At the transition-state theory on optB88-vdW//r2SCAN+rVV10 level, the reaction O-H* + Hf(NMe2)4 → O-Hf(NMe2)3* + HNMe2 (Hf(NMe2)4 = tetrakis(dimethylamido)hafnium) at a full inhibitor layer of octylphosphonic acid (bound by OctPO3H2 + OH* → PC8H17O3* + H* + H2O; 5.0 per nm²), less one molecule per cell, on non-crystalline HfO₂ with 6.7 surface OH groups per square nanometer (10 Pa gas pressure, 1.19 nm² cell) (remark: not checked against measurements; from a constrained structure, not a true saddle; one patch of a glass that a learned potential made; the final products' energy is unknown; the reference layer relaxed to a lower form; with estimated vibrations) shows a log10 of the net rate per site in s⁻¹ at 150 °C, ignoring competing reactions of -62.1, a log10 of the net rate per site in s⁻¹ at 250 °C, ignoring competing reactions of -51.3 and a log10 of the net rate per site in s⁻¹ at 350 °C, ignoring competing reactions of -43.9.
At the transition-state theory on HSE06-D3(BJ)//r2SCAN+rVV10 level, the reaction C2H3O2* + N2H4 → AcOH + NHNH2* at a full inhibitor layer of acetic acid (bound by AcOH + OH* → C2H3O2* + H2O; 0.7 per nm²) on model SiOCH: methylated a-SiO₂, 2.8 Si-CH₃ nm⁻², 1.4 OH nm⁻² (10 Pa gas pressure, 1.45 nm² cell) (remark: r2SCAN+rVV10 missed its lab check on layers' densities and losses; a higher saddle may lie on the way; one patch of a glass that a learned potential made; the slab may have a lower form) shows a log10 of the net rate per site in s⁻¹ at 150 °C, ignoring competing reactions of -3.7, a log10 of the net rate per site in s⁻¹ at 250 °C, ignoring competing reactions of -3.1, a log10 of the net rate per site in s⁻¹ at 350 °C, ignoring competing reactions of -2.6 and a log10 of the net rate per site in s⁻¹ at 450 °C, ignoring competing reactions of -2.2.
According to transition-state theory on rev-vdW-DF2//r2SCAN+rVV10, the reaction Hf(NMe2)4 → Hf(NMe2)3* + NMe2* (Hf(NMe2)4 = tetrakis(dimethylamido)hafnium) at a full inhibitor layer of butanethiol (bound by BuSH → C4H9S* + ½ H2; 6.1 per nm²) on bare W(110) slab (10 Pa gas pressure, 1.48 nm² cell) (remark: not checked against measurements; from a constrained structure, not a true saddle; the final products' energy is unknown; with estimated vibrations) has a log10 of the net rate per site in s⁻¹ at 150 °C, ignoring competing reactions of -111.3, a log10 of the net rate per site in s⁻¹ at 250 °C, ignoring competing reactions of -91.4 and a log10 of the net rate per site in s⁻¹ at 350 °C, ignoring competing reactions of -77.8.
At the transition-state theory on optB88-vdW//r2SCAN+rVV10 level, the reaction Mo(CO)6 → Mo(CO)5* + CO* at a full inhibitor layer of thiophene (bound by thiophene → C4H3S* + ½ H2; 3.9 per nm²), less one molecule per cell, on bare TiN(100) slab (10 Pa gas pressure, 1.78 nm² cell) (remark: not checked against measurements; other bonds change too; the inhibitors move aside, over an unknown barrier; the product can fall back, so it assumes a further step that takes 1 s; with estimated vibrations) shows a log10 of the net rate per site in s⁻¹ at 150 °C, ignoring competing reactions of -3.9, a log10 of the net rate per site in s⁻¹ at 250 °C, ignoring competing reactions of -6.1 and a log10 of the net rate per site in s⁻¹ at 350 °C, ignoring competing reactions of -7.7.
At the transition-state theory on r2SCAN+rVV10 level, the reaction C7H18NSi* → CH2* + C6H16NSi* at a full inhibitor layer of (diethylamino)trimethylsilane (bound by SiMe3(NEt2) → SiC7H18N* + ½ H2; 1.9 per nm²) on bare Ru(0001) (1.57 nm² cell) (remark: this method missed its lab check on layers' densities and losses; faster ways of decomposing weren't searched; the product can fall back, so it assumes a further step that takes 1 s; the products may lie far above their lowest places; with estimated vibrations) shows a log10 of the net rate per site in s⁻¹ at 150 °C, ignoring competing reactions of 2.8, a log10 of the net rate per site in s⁻¹ at 250 °C, ignoring competing reactions of 2.2, a log10 of the net rate per site in s⁻¹ at 350 °C, ignoring competing reactions of 1.7 and a log10 of the net rate per site in s⁻¹ at 450 °C, ignoring competing reactions of 1.4.